Calculated properties

gas-phase dissociation SiEt(OMe) → Si(OMe) + C2H5 by B2GP-PLYP-D3(BJ)//ωB97X-D3(BJ) (remark: not checked against measurements) → BDE(0 K) 2.87 eV
the gas-phase dissociation BCl2(OMe) → BCl2 + OCH3 by B2GP-PLYP-D3(BJ)//ωB97X-D3(BJ) (remark: not checked against measurements) → BDE(0 K) 5.80 eV
gas-phase dissociation Se(OH)(OiPr) → Se(OiPr) + OH by B2GP-PLYP-D3(BJ)//ωB97X-D3(BJ) (remark: not checked against measurements) → BDE(0 K) 2.78 eV
gas-phase dissociation IrCp(CO)(OH2) → IrCp(CO) + H2O by r²SCAN-D4//ωB97X-D3(BJ) (remark: not checked against measurements; a ground state's spin is unsure) → BDE(0 K) 0.76 eV
the gas-phase dissociation SiMe2Cl2 → SiMeCl2 + CH3 by B2GP-PLYP-D3(BJ)//ωB97X-D3(BJ) (remark: not checked against measurements) → BDE(0 K) 3.90 eV
removal of one chlorine atom from an isolated TiClBr3 molecule to leave TiBr3 by B2GP-PLYP-D3(BJ)//ωB97X-D3(BJ) (remark: not checked against measurements) → BDE(0 K) 4.13 eV
removal of one bromine atom from an isolated CCl2BrI molecule to leave CCl2I by B2GP-PLYP-D3(BJ)//ωB97X-D3(BJ) (remark: not checked against measurements) → BDE(0 K) 2.19 eV
gas-phase dissociation VCl3(NMe2) → VCl3 + NMe2 by r²SCAN-D4//ωB97X-D3(BJ) (remark: not checked against measurements) → BDE(0 K) 2.94 eV
unimolecular decomposition of Si2F6 to 2 SiF3 in the gas phase, parent molecule: hexafluorodisilane by B2GP-PLYP-D3(BJ)//ωB97X-D3(BJ) (remark: not checked against measurements) → BDE(0 K) 3.62 eV
the gas-phase dissociation SiF4(NHMe2) → SiF3(NHMe2) + F by B2GP-PLYP-D3(BJ)//ωB97X-D3(BJ) (remark: not checked against measurements) → BDE(0 K) 6.77 eV
the gas-phase dissociation (CH2SiH3)2 → CH2SiH3 + CH2SiH3, parent molecule: 1,4-disilabutane by B2GP-PLYP-D3(BJ)//ωB97X-D3(BJ) (remark: not checked against measurements) → BDE(0 K) 3.45 eV
the gas-phase dissociation SiF2BrI → SiF2Br + I by r²SCAN-D4//ωB97X-D3(BJ) (remark: not checked against measurements) → BDE(0 K) 3.15 eV
gas-phase dissociation SnMe3(vinyl) → SnMe2(vinyl) + CH3 by PBE0-D3(BJ)//ωB97X-D3(BJ) (remark: not checked against measurements) → BDE(0 K) 2.86 eV
removal of one chlorine atom from an isolated TaCl4(OSiH3) molecule to leave TaCl3(OSiH3) by B2GP-PLYP-D3(BJ)//ωB97X-D3(BJ) (remark: not checked against measurements) → BDE(0 K) 3.96 eV
removal of one fluorine atom from an isolated BrF4 molecule to leave BrF3 by CCSD(T)//ωB97X-D3(BJ) (remark: not checked against measurements) → BDE(0 K) 0.99 eV
the gas-phase dissociation tBuBr → tBu + Br, parent molecule: tert-butyl bromide by B2GP-PLYP-D3(BJ)//ωB97X-D3(BJ) (remark: not checked against measurements) → BDE(0 K) 2.89 eV
removal of one bromine atom from an isolated FeBr2(CO)4 molecule to leave FeBr(CO)4 by r²SCAN-D4//ωB97X-D3(BJ) (remark: not checked against measurements; the double hybrid and the other functionals disagree) → BDE(0 K) 1.94 eV
gas-phase dissociation AlCl2(SMe) → AlCl(SMe) + Cl by PBE0-D3(BJ)//ωB97X-D3(BJ) (remark: not checked against measurements) → BDE(0 K) 4.87 eV
gas-phase dissociation MeN=CH2 → CH3NCH + H, parent molecule: N-methylmethanimine by B2GP-PLYP-D3(BJ)//ωB97X-D3(BJ) (remark: not checked against measurements) → BDE(0 K) 4.00 eV
gas-phase Cr(CO)2 fragmentation yielding Cr(CO) and CO by CCSD(T)//ωB97X-D3(BJ) (remark: not checked against measurements) → BDE(0 K) 0.57 eV
gas-phase Ta(SH)4 fragmentation yielding Ta(SH)3 and SH by CCSD(T)//ωB97X-D3(BJ) (remark: not checked against measurements; a ground state's spin is unsure) → BDE(0 K) 3.62 eV
gas-phase dissociation Ga(C5Me5) → Ga + C5Me5 by B2GP-PLYP-D3(BJ)//ωB97X-D3(BJ) (remark: not checked against measurements) → BDE(0 K) 3.55 eV
gas-phase dissociation GeMe3Br → GeMe3 + Br by CCSD(T)//ωB97X-D3(BJ) (remark: not checked against measurements) → BDE(0 K) 3.88 eV
gas-phase ZrCl3(NSi2H6) fragmentation yielding ZrCl3 and NSi2H6 by B2GP-PLYP-D3(BJ)//ωB97X-D3(BJ) (remark: not checked against measurements) → BDE(0 K) 4.87 eV
removal of one chlorine atom from an isolated AlCl(NiPr2) molecule to leave Al(NiPr2) by PBE0-D3(BJ)//ωB97X-D3(BJ) (remark: not checked against measurements) → BDE(0 K) 3.40 eV
gas-phase dissociation Hf(OMe)2 → Hf(OMe) + OCH3 by CCSD(T)//ωB97X-D3(BJ) (remark: not checked against measurements) → BDE(0 K) 5.27 eV
gas-phase dissociation ZnCl(hfac) → Zn(hfac) + Cl, hfac: hexafluoroacetylacetonato by PBE0-D3(BJ)//ωB97X-D3(BJ) (remark: not checked against measurements) → BDE(0 K) 4.39 eV
gas-phase dissociation Ru(MeCp)(dmpd) → Ru(dmpd) + MeCp, dmpd: 2,4-dimethylpentadienyl by r²SCAN-D4//ωB97X-D3(BJ) (remark: not checked against measurements) → BDE(0 K) 5.16 eV
removal of one oxygen atom from an isolated MnOF molecule to leave MnF by CCSD(T)//ωB97X-D3(BJ) (remark: not checked against measurements) → BDE(0 K) 3.96 eV
gas-phase BH(OH2) fragmentation yielding BH and H2O by r²SCAN-D4//ωB97X-D3(BJ) (remark: not checked against measurements; a structure keeps a stray imaginary mode; the neutral has a lower form) → BDE(0 K) 0.53 eV
gas-phase FeO(OH) fragmentation yielding FeO and OH by CCSD(T)//ωB97X-D3(BJ) (remark: not checked against measurements; some of this molecule's thresholds have a large triples correction; a ground state's spin is unsure) → BDE(0 K) 4.12 eV
removal of one chlorine atom from an isolated PClBr2 molecule to leave PBr2 by r²SCAN-D4//ωB97X-D3(BJ) (remark: not checked against measurements) → BDE(0 K) 3.17 eV